DFT results

crystal; case; functional; remark; energy separation from the monolayer MoS2 VBM up to the (0/-1) transition level [eV]; energy separation from the monolayer MoS2 VBM up to the (-1/-2) transition level [eV]
interstitial O atom close to the interface of amorphous HfO2 with single-layer MoS2; 5.5 Å into the amorphous HfO2 from interface 1, bonded to 1 Hf + 1 O at charge +1, bonded to 3 Hf at charge -2; HISS; "one site in one model; a metastable level in HSE06; includes a wider rearrangement of the stack; the defect moves or rebonds away from this site; its depth differs with its charge; the same calculation in HSE06 missed its lab check"; 1.49; 0.99